Simulation summary

Task: estimate the HSE06 result for tetragonal CuZnGaSe3 in I-42d.
Answer: calculated minimum vertical gap between the valence and conduction bands 1.55 eV and calculated SOC-corrected band gap 1.48 eV

Q: What does rev-vdW-DF2 give for SbS2 in C2/m?
A: The density ρ is 4.35 g/cm3 and the energy above the lowest-energy combination of other phases is 3 meV/atom.

Task: estimate the r²SCAN, harmonic result for MnFeGa in P63/mmc.
Answer: lowest zone-centre optical mode frequency calculated with r2SCAN (negative if imaginary) 105 cm⁻¹, r2SCAN wavenumber of the highest optical mode at Γ excluding the non-analytical term 316 cm⁻¹, r2SCAN frequency of the softest cell-doubling mode (imaginary shown as negative) 84 cm⁻¹, max. imag. phonon freq. (r2SCAN, listed as negative, 0 if none) 0 cm⁻¹, highest lattice vibrational frequency from the r2SCAN meta-GGA 321 cm⁻¹ and average phonon frequency ⟨ω⟩ calculated with r2SCAN 187 cm⁻¹

Task: estimate the LDA result for tetragonal Ni6InSi (111) in P4/mmm (spin-restricted).
Answer: WF 4.9 eV

Q: What does r2SCAN give for orthorhombic calcium iridate (011) in Cmcm?
A: The WF is 4.9 eV.

Q: What does r²SCAN+rVV10 give for the (110) surface of In2SnSe in I-42d?
A: The E_vac − E_VBM is 4.7 eV.

Q: What does HSE06 give for Y2PbO in I-42d?
A: The calculated minimum vertical gap between the valence and conduction bands is 0.40 eV.

Q: What does r2SCAN give for tetragonal Fe4CoSi (110) in P4/mmm?
A: The WF is 4.8 eV.